{"formula": "transition state for the gas-phase protolysis reaction Ni(CH2CHCH2)2 + CH3OH → Ni(CH2CHCH2)(CH3O) + CH3CHCH2", "case": "singlet reaction channel", "xc": "ωB97X-D3(BJ)", "magnitude of the imaginary frequency [cm-1]": 1294, "total Hirshfeld charge on the first reactant's atoms [e]": 0.05}
{"formula": "Ru", "sg": "P63/mmc", "case": "Zn on Ru's site at the top of the slip by 1/3[-12-10] on (10-10)", "xc": "PBEsol on r²SCAN geometries", "remark": "not checked against measurements", "segregation energy (on the site nearest the fault plane, negative if bound) [eV]": -0.377, "segregation energy (on the lowest site near the fault, negative if bound) [eV]": -0.544}
{"formula": "interstitial hydrogen close to the interface between Al2O3 and GaN(0001)", "case": "5.1 Å into the amorphous Al2O3 from interface 1, the Ga face, (0001), of GaN against Al2O3, bonded to 1 O at charge +1, bonded to 1 Al at charge -1, Fermi level at the VBM of GaN, against H2 molecules", "xc": "DFT-r2SCAN", "remark": "one site in one model; not checked against measurements", "formation energy (charge -1) [eV]": 2.92}
{"formula": "Y-doped monoclinic ZrO2 (P21/c) with Y on 6.25% of cation sites and charge-compensating vacancies on 1.56% of O sites", "case": "on a (001) polar-phase template at -2% epitaxial strain, in its own energetically favored orientation, one Zr30Y2O63 quasirandom configuration", "xc": "r²SCAN+rVV10", "volume per cation site [Å³]": 34.42, "mean in-plane stress (positive if tensile) [GPa]": -9.6}
{"formula": "gaseous WO(OMe)2", "case": "name: dimethoxooxotungsten", "xc": "ωB97X-D3(BJ)", "Hirshfeld charge on the W atom [e]": 0.52, "Hirshfeld charge on the lone O on the central W [e]": -0.35, "Hirshfeld charge on each methoxo ligand [e]": -0.08}
{"formula": "amorphous InGaZnO4 of low density (4.75 g/cm³)", "case": "O atom (bonded to 3 In and 1 Ga; to 2 In and 1 Ga without the defect; 2.70 Å from the defect) at interstitial H (charge -1; as H on metal; nearest metals Zn at 1.7 Å, In at 1.9 Å, In at 3.4 Å, Zn at 3.5 Å and Ga at 3.5 Å)", "xc": "DFT-r2SCAN", "remark": "such values missed their lab check; a learned potential made the glass; usually not the lowest form at this charge; includes a lasting rearrangement of the glass", "quadrupole coupling C_Q of ¹⁷O [MHz]": -4.52, "field-gradient asymmetry η": 0.65}
{"formula": "NH2/H-terminated AlN(10-10) (one NH2 per surface Al, one H per surface N)", "case": "etch step *Al + *NH2 + HCl(g) → *Al-Cl + NH3(g) (HCl turning NH2 into NH3), lateral cell size: 0.93 nm²", "xc": "r²SCAN+rVV10", "highest occupied level of the slab (before the step, relative to vacuum) [eV]": -5.28, "lowest unoccupied level of the slab (before the step, relative to vacuum) [eV]": -1.14, "highest occupied level of the slab (after the step, with any gaseous product gone, relative to vacuum) [eV]": -5.61, "lowest unoccupied level of the slab (after the step, with any gaseous product gone, relative to vacuum) [eV]": -1.54}
{"formula": "amorphous mixed oxide of indium, gallium and zinc in the atomic proportions 5:1:6", "case": "O atom (bonded to 1 In and 3 Zn; to 3 Zn without the defect; 3.54 Å from the defect) at an O vacancy holding one H (charge +1; as H on metal; the missing O was bonded to 2 In and 2 Zn; nearest metals Zn at 2.0 Å, In at 2.2 Å, Zn at 2.2 Å, In at 2.3 Å and Ga at 3.7 Å)", "xc": "DFT-r2SCAN", "remark": "such values missed their lab check; a learned potential made the glass", "quadrupole coupling C_Q of ¹⁷O [MHz]": -2.18, "field-gradient asymmetry η": 0.87}
{"formula": "interstitial H in amorphous In-Zn-O with an In/Zn atomic ratio of 5/1", "case": "sample #3, 174 atoms", "xc": "DFT-r2SCAN", "remark": "a learned potential made the glass; not checked against measurements; the RPA puts such levels lower in energy; the trap may ionise in a larger cell", "transition level below conduction band (+1/-1, between each charge's most stable site) [eV]": -0.62}
{"formula": "amorphous InGaO_x (In/Ga = 3/1)", "case": "O atom (bonded to 4 In at 2.08 to 2.60 Å), quenched sample no. 3, free of defects", "xc": "LAK on r²SCAN geometries", "remark": "such values missed their lab check; a learned potential made the glass", "quadrupole coupling C_Q of ¹⁷O [MHz]": 2.60}
{"formula": "iridium", "sg": "Fm-3m", "case": "Bi substituting for Ir at the unstable stacking fault for 1/6[11-2] slip on (111)", "xc": "PBEsol on r²SCAN geometries", "remark": "not checked against measurements", "segregation energy (on the site nearest the fault plane, negative if bound) [eV]": -0.553}
{"formula": "the gas-phase dissociative electron attachment e⁻ + ZnMe(NC4H8) → Zn(NC4H8) + CH3⁻", "case": "ligand: pyrrolidino", "xc": "B2GP-PLYP-D3(BJ)//ωB97X-D3(BJ)", "remark": "not checked against measurements", "thermochemical threshold energy at 0 K [eV]": 3.20}
{"formula": "monoclinic HfO2", "sg": "P21/c", "case": "interstitial C, charge +3, spin 1/2, about C1 symmetry, nucleus: O with 1 C at 1.35 Å and 3 Hf at 2.23 to 2.41 Å, 1.35 Å from the atom with the most spin", "xc": "DD-PBE0 on HSE06 geometries", "remark": "this charge is never the stable one", "isotropic ¹⁷O hyperfine coupling a [MHz]": -24.4, "axial ¹⁷O hyperfine coupling b (A∥ = a + 2b) [MHz]": -16.7, "quadrupole coupling eQVzz/h of ¹⁷O [MHz]": -7.76, "net spin on the atom (in its Voronoi cell) [electrons]": 0.092}
{"formula": "•Si≡SiO2 dangling-bond center close to the interface between SiO2 and (110)-oriented Si0.75Ge0.25 biaxially strained to Si", "case": "1.4 Å into the amorphous SiO2 from interface 1, total charge 0, reaction: Si• + H2O → Si-OH + H", "xc": "DFT-r2SCAN", "remark": "one path at one site in one model; the released atom ends up bonded, not free; an end point may not be fully relaxed; more than one step, with one saddle converged; the path dips below its start; not checked against measurements", "forward barrier [eV]": 0.40}
{"formula": "dissociation of adsorbed EtCpH into adsorbed EtCp and H on Co(0001)", "case": "EtCpH: 1-ethylcyclopentadiene", "xc": "harmonic transition-state theory on RPBE//rev-vdW-DF2", "log10 of the backward rate constant in s⁻¹ (300 °C, per site at unit coverages)": 5.2, "log10 of the reaction probability per collision from the gas (300 °C)": -8.1}
{"formula": "surface reaction CCCCC_ads → CCC_ads + C2_ads over Rh(111)", "xc": "r²SCAN+rVV10//rev-vdW-DF2", "remark": "not checked against measurements; the slab's lower magnetic state isn't used", "reaction energy (each species adsorbed separately) [eV]": 0.06}
{"formula": "amorphous InGaO_x (In/Ga = 1/1)", "case": "O atom (neighbours In at 2.06 Å (which has 5 O), In at 2.08 Å (6 O), In at 2.14 Å (6 O)), melt-quench model no. 4, without defects, 1 eV smearing, energy calibration from the experimental ZnO peak position", "xc": "r²SCAN with half a core hole", "remark": "such values missed their lab check; a learned potential made the glass", "onset of the O K-edge absorption (where the cross-section reaches 0.25 Mb) [eV]": 531.28, "centroid of the O K-edge absorption (over 528 to 548 eV) [eV]": 538.37, "peak energy of the O K-edge absorption (1st of 4 peaks) [eV]": 533.2, "peak energy of the O K-edge absorption (2nd of 4 peaks) [eV]": 536.0, "peak energy of the O K-edge absorption (3rd of 4 peaks) [eV]": 538.7, "peak energy of the O K-edge absorption (4th of 4 peaks) [eV]": 545.7}
{"formula": "OH-terminated a-SiO2, 4.1 OH/nm²", "case": "etch step (*O)3SiF + HF(g) → (*O)2SiF2 + *OH (HF breaking the Si-O back bond), initial Si site coordination: 1 F at 1.58 Å + 3 O at 1.60/1.61/1.63 Å, A_cell = 1.45 nm²", "xc": "rev-vdW-DF2//r²SCAN+rVV10", "remark": "r2SCAN+rVV10 missed its lab check on barriers; one patch of a glass that a learned potential made; one site of one small amorphous model; the reference surface relaxed to a lower form; the surface is metastable, as it has a lower form", "activation barrier (from the adsorbed state) [eV]": 1.22, "transition-state energy (relative to the separated reactants) [eV]": 0.79, "reverse barrier [eV]": 2.09}
{"formula": "aqueous half-reaction [RuO2F(OH)(H2O)] + H2O + 2 H⁺ + 2 e⁻ ⇌ [RuF(OH)3(H2O)2]", "xc": "ωB97M-V/C-PCM//B3LYP-D4 with no outer waters", "remark": "the same calculation in ωB97M-V/SMD missed its lab check", "standard reduction potential vs SHE [V]": 1.34}
{"formula": "Sr-doped monoclinic ZrO2 (P21/c) with Sr on 3.12% of cation sites and charge-compensating vacancies on 1.56% of O sites", "case": "on a (001) polar-phase template at -2% epitaxial strain, in its own energetically favored orientation, one Zr31SrO63 quasirandom configuration", "xc": "r²SCAN+rVV10", "density [g/cm³]": 5.952, "effective polar phonon frequency [cm-1]": 360}
{"formula": "RhB", "sg": "P63/mmc", "xc": "r²SCAN + Boltzmann transport", "remark": "this method missed its lab check", "phonon-limited resistivity at 373 K (along a) [μΩ cm]": 11.5, "phonon-limited resistivity at 373 K (along c) [μΩ cm]": 7.47, "phonon-limited resistivity at 373 K (averaged over directions) [μΩ cm]": 9.75}
{"formula": "TiAl2", "sg": "I41/amd", "xc": "rev-vdW-DF2", "energy of a Cmmm structure above this one [eV/atom]": 0.003}
{"formula": "pristine tetragonal SrTiO3(001) with TiO2 termination", "case": "etch step *Ti + *OH + HF(g) → *Ti-F + H2O(g) (HF turning OH into H2O, with its F going to Ti; once the site has reacted with 1 HF), in-plane supercell area: 1.21 nm2", "xc": "ωB97M-V//r²SCAN+rVV10", "remark": "not checked against measurements; no saddle was found; the barrier from the intact adsorbed state is unknown", "overall barrier (largest rise from any state to a later one, desorption included) [eV]": 0.54}
{"formula": "otherwise H-terminated Si0.75Ge0.25(001)-(2×1), coherently strained to Si (−1.0% strain)", "case": "reaction Si2H6(g) → SiH3* + SiH3* (dissociative adsorption) at the two atoms of one dimer (bare Si and bare Si), 2.36 nm² simulation cell", "xc": "HSE06-D3(BJ)//r²SCAN+rVV10", "remark": "not checked against measurements; one random arrangement of the alloy", "adsorption energy before reaction (negative if bound) [eV]": -0.64, "reaction energy (from the separated reactants to the product) [eV]": -2.85}
{"formula": "clean Ge(001)-2×1", "case": "neutral Sb atom on Ge's site, 1.28 nm² cell", "xc": "rev-vdW-DF2//r²SCAN+rVV10", "remark": "r2SCAN+rVV10 missed its lab check", "segregation energy from the ninth atomic layer to the top atomic layer (negative if favourable) [eV]": -1.01, "segregation energy from the ninth atomic layer to the second atomic layer (negative if favourable) [eV]": -0.52, "segregation energy from the ninth atomic layer to the third atomic layer (between the dimer rows) (negative if favourable) [eV]": -0.33, "segregation energy from the ninth atomic layer to the third atomic layer (under a dimer row) (negative if favourable) [eV]": -0.33, "segregation energy from the ninth atomic layer to the fourth atomic layer (between the dimer rows) (negative if favourable) [eV]": -0.29, "segregation energy from the ninth atomic layer to the fourth atomic layer (under a dimer row) (negative if favourable) [eV]": -0.26}
{"formula": "Zr2Ga", "sg": "I4/mcm", "xc": "r²SCAN + Boltzmann transport with electron-phonon scattering", "remark": "this method missed its lab check on Hall coefficients for a constant mean free path", "ordinary weak-field Hall coefficient at 295 K (negative if electron-like) (field along a) [×10⁻¹⁰ m³/C]": 0.610, "ordinary weak-field Hall coefficient at 295 K (negative if electron-like) (field along c) [×10⁻¹⁰ m³/C]": 3.20, "ordinary weak-field Hall coefficient at 295 K (negative if electron-like) (averaged over directions) [×10⁻¹⁰ m³/C]": 1.47, "phonon-limited Hall mobility at 295 K (from the means over directions) [cm²/(V s)]": 4.0}
{"formula": "Si substituting for Co at the asymmetric 61.9° grain boundary (1 -5 5)/(-7 -1 1) (Σ17) in fluorite CoSi2", "case": "lowest arrangement found, 7.93 antisite atoms per nm²", "xc": "PBEsol + Landauer transport", "remark": "the same calculation in r2SCAN missed its lab check on pure metals' clean boundaries; a lower structure may exist; may depend on the cell's size; may not be converged", "specific resistance [fΩ m²]": 2.66, "mean electron reflection probability (incident from the (1 -5 5) grain) [%]": 68.2, "mean electron reflection probability (incident from the (-7 -1 1) grain) [%]": 68.0, "Landauer conductance per area [×10¹⁵ S/m²]": 0.2563}
{"formula": "t-KNbO3(001) (space group P4mm) between Co-terminated CoAl(001) electrodes in short circuit", "case": "thickness 17 cation planes, terminated by KO, CoAl in the CsCl structure strained to match the ferroelectric, abrupt junctions, single-domain state", "xc": "r²SCAN+rVV10", "remark": "not checked against measurements", "lower principal strain of the electrode to fit the film (positive if tensile) [%]": -0.3, "higher principal strain of the electrode to fit the film (positive if tensile) [%]": -0.3}
{"formula": "the reaction AlClI* → AlCl* + I* on Al/Ir-terminated IrAl(110)", "xc": "harmonic transition-state theory on optB88-vdW//rev-vdW-DF2", "remark": "the same calculation in rev-vdW-DF2 missed its lab check on barriers; DFT didn't follow the whole path", "log10 of the forward rate constant in s⁻¹ (200 °C)": 10.2, "log10 of the forward rate constant in s⁻¹ (300 °C)": 10.6, "log10 of the forward rate constant in s⁻¹ (400 °C)": 10.8, "log10 of the backward rate constant in s⁻¹ (300 °C, per site at unit coverages)": 6.8}
{"formula": "orthorhombic perovskite strontium hafnate", "sg": "Pnma", "xc": "DFT-PBEsol", "static permittivity (at 0 K)": 30.0}
{"formula": "180° ferroelectric domain wall parallel to (010) in the polar orthorhombic (Pca2_1) phase of Hf0.750Ce0.250O2", "case": "tetragonal component switched, polar layers matched across the boundary, locally orthorhombic Pbca, one sample of random alloy disorder on 168 sites", "xc": "r²SCAN+rVV10", "mean bond length of Hf (inside a domain) [Å]": 2.156, "mean bond length of Ce (inside a domain) [Å]": 2.303, "mean bond length of Hf (at the wall) [Å]": 2.152, "mean bond length of Ce (at the wall) [Å]": 2.286}
{"formula": "single platinum atom on the (111) face of aluminum", "xc": "RPBE", "remark": "the same calculation in r2SCAN+rVV10 missed its lab check on metal adatoms", "adsorption energy from the free atom (negative if bound) [eV]": -5.637}